Calculations on an aluminum-for-tin substitution (Al_Sn) in Mg2SnSiN4 (space group Pc) with the study of a defect (r2SCAN+rVV10, against HSE06's band edges, with one trapped carrier's self-interaction removed) yield a defect's formation energy in mid-gap, under the growth that favours it of 0.77 eV.